{"formula": "LaInOSe2", "sg": "Aem2", "xc": "r2SCAN", "D_calc [g/cm3]": 6.13}
{"formula": "tetragonal CaPt2GaSn", "sg": "P4/nmm", "xc": "r2SCAN", "remark": "elastically unstable", "D_calc [g/cm3]": 10}
{"formula": "orthorhombic Bi2TeO6", "sg": "Cmce", "xc": "r2SCAN", "D_calc [g/cm3]": 8.81}
{"formula": "orthorhombic AuSn", "sg": "Cmcm", "xc": "r2SCAN", "D_calc [g/cm3]": 11.8, "lab value": "AuSn (NiAs type, P63/mmc): density = 11.6 g/cm³"}
{"formula": "tetragonal Ca2Pd3Ga4Ge", "sg": "P-4m2", "xc": "r2SCAN", "D_calc [g/cm3]": 6.58}
{"formula": "Cs2CeAsS3Cl2", "sg": "Pnma", "xc": "r2SCAN+rVV10", "D_calc [g/cm3]": 3.96}
{"formula": "tetragonal Sr2Ag3AuSn4", "sg": "P-4m2", "xc": "r2SCAN", "D_calc [g/cm3]": 7.65}
{"formula": "orthorhombic Ca3SiO", "sg": "Imma", "xc": "r2SCAN", "D_calc [g/cm3]": 2.63}
{"formula": "orthorhombic BaYZn3CoO7", "sg": "Cmc2_1", "xc": "r2SCAN+U", "D_calc [g/cm3]": 5.50}
{"formula": "monoclinic Ba5PdP", "sg": "P2_1/m", "xc": "r2SCAN+rVV10", "D_calc [g/cm3]": 4.15}
{"formula": "monoclinic W5O11(PO4)2", "sg": "P2_1", "xc": "r2SCAN+U", "D_calc [g/cm3]": 5.94}
{"formula": "SrPdZn2Ge", "sg": "Imm2", "xc": "r2SCAN", "D_calc [g/cm3]": 6.63}
{"formula": "tetragonal VCr5Ga2", "sg": "P-4m2", "xc": "r2SCAN", "D_calc [g/cm3]": 7.74}
{"formula": "orthorhombic TiO(SeO4)", "sg": "Pnma", "xc": "r2SCAN", "D_calc [g/cm3]": 3.29}
{"formula": "tetragonal Sr2AgAu4Sn3", "sg": "P-4m2", "xc": "r2SCAN", "D_calc [g/cm3]": 9.63}
{"formula": "orthorhombic Co2B", "sg": "Pnma", "xc": "r2SCAN", "D_calc [g/cm3]": 8.20, "lab value": "Co2B (tetragonal, I4/mcm): density = 8.05 g/cm³"}
{"formula": "rhombohedral La2C", "sg": "R-3m", "xc": "r2SCAN+rVV10", "D_calc [g/cm3]": 5.80}
{"formula": "cubic AlCr4S8", "sg": "F-43m", "xc": "r2SCAN", "D_calc [g/cm3]": 3.39}
{"formula": "monoclinic Ba8MgZn2", "sg": "C2/m", "xc": "r2SCAN", "D_calc [g/cm3]": 4.02}
{"formula": "tetragonal La2Ni3ZnSn4", "sg": "P-4m2", "xc": "r2SCAN", "D_calc [g/cm3]": 7.92}
{"formula": "hexagonal CeIrIn", "sg": "P-62m", "xc": "r2SCAN", "D_calc [g/cm3]": 11.3}
{"formula": "tetragonal Ca2Pt4AlGe3", "sg": "P-4m2", "xc": "r2SCAN", "remark": "elastically unstable", "D_calc [g/cm3]": 9.90}
{"formula": "orthorhombic Hf2Sb2S7", "sg": "Imm2", "xc": "r2SCAN+rVV10", "D_calc [g/cm3]": 4.90}
{"formula": "orthorhombic Ge5Te4S", "sg": "Imm2", "xc": "r2SCAN+rVV10", "D_calc [g/cm3]": 5.82}